(010)-oriented monoclinic As1 In3 N1 Sb1 surface (Cm), 6.1 Å film; r2SCAN; conduction band minimum below the vacuum level: 4.25 eV
(10-10)-oriented rhombohedral Cd1 Pb3 S2 Se2 surface (R-3m), 3.6 Å film; N12; conduction band minimum below the vacuum level: 3.92 eV
(11-20)-oriented rhombohedral F6 Ni1 Sr1 surface (R-3m), 3.6 Å film; PBEsol; conduction band minimum below the vacuum level: 6.99 eV
Tl2Cu2GeTe4 (Fmm2), (110) surface, 8.3 Å film; PBEsol; conduction band minimum below the vacuum level: 4.14 eV
Be2HgZn3S6 (C2), (100) surface, 11.1 Å film; sX-LDA; conduction band minimum below the vacuum level: 3.78 eV
Sc3AsTe3 (P21/m), (010) surface, 3.9 Å film; MS-PBEl; conduction band minimum below the vacuum level: 4.15 eV
SnGeSSe (P21/m), sheet, 2 layers; MS2; conduction band minimum below the vacuum level: 3.91 eV
(11-20)-oriented rhombohedral F6 Ir1 K1 surface (R-3m), 3.8 Å film; HSE06; conduction band minimum below the vacuum level: 6.29 eV
(10-10)-oriented trigonal Cr1 K1 S2 surface (P-3m1), 12.4 Å film; SCAN+rVV10; conduction band minimum below the vacuum level: 2.96 eV
(001)-oriented tetragonal Ni1 O6 Ta2 surface (P42/mnm), 9.0 Å film; r2SCAN; conduction band minimum below the vacuum level: 5.32 eV
Cd4ZnSTe4 (Imm2), (100) surface, 6.7 Å film; vdW-DF3-opt1 (remark: doubtful: the cells may differ in a second way, such as a distortion that only some of them made, so their differences needn't come from the stated change); conduction band minimum below the vacuum level: 4.12 eV
(010)-oriented orthorhombic Ga1 Sb1 Sr1 surface (Pnma), 9.7 Å film; r2SCAN; conduction band minimum below the vacuum level: 3.54 eV
(100)-oriented orthorhombic As1 Ba4 Br5 surface (Immm), 4.9 Å film; r2SCAN+rVV10; conduction band minimum below the vacuum level: 1.77 eV
(10-11)-oriented trigonal Mg2 O8 P2 Sr1 surface (P-3), 11.8 Å film; r2SCAN+rVV10; conduction band minimum below the vacuum level: 1.83 eV
(001)-oriented orthorhombic Cd1 Hg1 Te2 surface (Pnma), 12.0 Å film; PBEsol; conduction band minimum below the vacuum level: 3.97 eV
Bi1 F1 S1, sheet; HSEsol (remark: doubtful); conduction band minimum below the vacuum level: 4.94 eV
(100)-oriented orthorhombic Al1 As3 B1 Ga1 surface (Imm2), 11.3 Å film; r2SCAN; conduction band minimum below the vacuum level: 4.67 eV
(110)-oriented monoclinic O8 Sr1 V3 surface (C2/m), 4.7 Å film; HSE06; conduction band minimum below the vacuum level: 4.84 eV
(001)-oriented orthorhombic I2 In1 surface (Pnna), 11.0 Å film; PBEsol; conduction band minimum below the vacuum level: 4.21 eV
(110)-oriented cubic Br6 Cs2 Ge1 surface (Fm-3m), 7.5 Å film; r2SCAN; conduction band minimum below the vacuum level: 5.06 eV
(110)-oriented orthorhombic Ag1 Ba1 S2 Sc1 Se1 surface (Cmcm), 7.7 Å film; r2SCAN; conduction band minimum below the vacuum level: 2.54 eV
Sr2MgBi2 (Cmc21), (110) surface, 4.7 Å film; optPBE-vdW; conduction band minimum below the vacuum level: 3.07 eV
(010)-oriented wurtzite-derived CdGeN2 surface, 3.4 Å film; HSEsol+SOC; conduction band minimum below the vacuum level: 3.83 eV
Ba2 Na1 O6 Ru1, (110) film, about 12 Å thick, with S for the outermost O; HSE06 (remark: doubtful); conduction band minimum below the vacuum level: 4.88 eV
(010)-oriented triclinic Al2 As1 In2 Sb3 surface (P1), 4.4 Å film; r2SCAN; conduction band minimum below the vacuum level: 3.62 eV
(11-20)-oriented rhombohedral Cd1 Se2 Te3 Zn4 surface (R3m), 6.3 Å film; HSE06; conduction band minimum below the vacuum level: 3.37 eV
Rb2Na3Br5 (C2/m), (010) surface, 6.7 Å film; HSE12s; conduction band minimum below the vacuum level: 1.85 eV
(10-11)-oriented rhombohedral La1 Lu1 O3 surface (R-3), 9.6 Å film; HSE12s; conduction band minimum below the vacuum level: 1.00 eV
(001)-oriented monoclinic Cu1 Rb1 Te3 surface (C2/c), 11.5 Å film; HSE06 (remark: doubtful); conduction band minimum below the vacuum level: 4.84 eV
(010)-oriented orthorhombic Ag1 Sc1 Se1 Sr1 Te2 surface (Cmcm), 14.1 Å film; vdW-DF3-opt2; conduction band minimum below the vacuum level: 2.85 eV
(100)-oriented tetragonal As2 Ba1 Mg2 surface (I4/mmm), 17.2 Å film; HSE06; conduction band minimum below the vacuum level: 3.14 eV
CaTlBr3, In substituting for Ca in a sheet, 1 in 6; PBEsol; conduction band minimum below the vacuum level: 4.48 eV